Computed values

At the LDA (VWN) level, a sheet of TaSnSe4 (P2/m) (2 layers) shows a density of states within about 0.2 eV of the Fermi level of 0.405 states/eV per atom. At the GGA-PBE level, the (0001) face of Ge2Ta (P6_222, no. 180) (slab thickness = 11.2 Å) shows a density of states within about 0.2 eV of the Fermi level of 0.715 states/eV per atom.